DFT results

adsorbed Ta(NH)Cl₄ on ε-TaN(101̄1) (N termination) / rev-vdW-DF2 (remark: a bond is so stretched that an adsorbate may be little more than its pieces; some starts fell apart, so it may be short-lived) / length of the N–H bond in the adsorbed state 1.03 Å
Mo(NH)Br₂ adsorbed on the Mo/N-terminated (001) surface of β-Mo₂N / rev-vdW-DF2 (remark: some starts fell apart, so it may be short-lived) / length of the N–H bond in the adsorbed state 1.03 Å